crystal & symmetry & case & method & remark & net moment [μB/atom] \\
\hline
V₃Re₂Al & P4/mmm & on the lattice of V3Ta2Al & DFT (r2SCAN) & - & 0.33 \\
Mn2RuAuSb2 & P-4m2 & - & rMS-RPBEl & - & 1.29 \\
Sr₂FeZnO₆ & Fm-3m & at 3 GPa & WC & - & 0.40 \\
Mn₅FeCo₄ & P4/mmm & - & DFT (r2SCAN) & doubtful & 1.92 \\
MnAu₃Cu & C2/c & - & hybrid DFT (HSE06) & - & 0.89 \\
BaRuF₆ & R-3m & - & DFT (r2SCAN) & - & 0.25 \\
ZnMn₂TiO₆ & R3 & -0.75% biaxial strain in the (0001) plane & r²SCAN+rVV10 & - & 0.20 \\
ordered VSe₁.₅Te₀.₅ & R3m & - & rVV10 & - & 0.30 \\
Ti₂MnCoSb₂ & R3m & - & DFT-PBEsol & - & 0.33 \\
HfReIr₂Co₂Al₂ & P-4m2 & - & SOGGA & - & 0.09 \\
FeTi₂Si₂ & P4/mbm & - & WC & - & 0.15 \\
Fe3Co4Sn2 & P-3m1 & on the lattice of Fe3Co4Ge2 & DFT (LDA) & - & 1.25 \\